TiNbRu2(331) [Fm-3m]
functional: r2SCAN+rVV10
work function: 4.12 eV

stannite Cu2ZnGeS4 [I-42m], Co on Cu's site
functional: the study of a defect (r2SCAN, against HSE06's band edges)
defect formation energy E_f (E_F at midgap, most favorable chemical potentials): 0.62 eV

monoclinic Ga2S3 [Cc]
functional: r2SCAN+rVV10
magnetic moment per atom: 0.00 μB per atom

Cs2SnSe3 [C2/m], (11-2) surface
functional: r2SCAN+rVV10
E_surf: 0.26 J m-2

Y2Br3 [C2/m]
functional: G0W0@r2SCAN
quasi-particle gap from single-shot GW: 1.37 eV

Cu3Pt3S8 [R-3m]
functional: r2SCAN
cell volume per atom: 18.1 Å³ per atom

orthorhombic IrSi
functional: r2SCAN
elastic shear modulus: 96 GPa
Young's modulus of elasticity: 252 GPa

Hg(C5H3N6)2·2H2O [P21/c]
functional: r2SCAN+rVV10
compression modulus: 19 GPa

Pd2As(10-11) [P-62m]
functional: r2SCAN
E_surf: 0.79 J m-2

Zr4Rh2N [Fd-3m], (110) surface
functional: PBEsol
E_surf: 2.18 J m-2

SrAu3 [Pnma]
functional: r2SCAN+rVV10
magnetic moment per atom: 0.00 μB per atom

CuMnGaS3(101) [C2221], against: InP
functional: band alignment (HSE06, as a correction to r2SCAN+rVV10)
HSE06 conduction band offset relative to InP for the most stable surface: 0.51 eV
VBO for holes coming from InP (HSE06, most stable face): 0.70 eV
minimum band offset relative to InP (HSE06): 0.51 eV

Zr2NbB6 [P6/mmm]
functional: r2SCAN
cell volume per atom: 9.9 Å³ per atom

Ni3Cu7 [R-3m]
functional: r2SCAN
remark: the magnetic order is undecided
magnetic moment per atom: 0.00 μB per atom

BiOI [P4/nmm]
functional: HSE06
magnetic moment per atom: 0.00 μB per atom

MnP-type RhAs(001)
functional: r2SCAN+rVV10
E_surf: 1.18 J m-2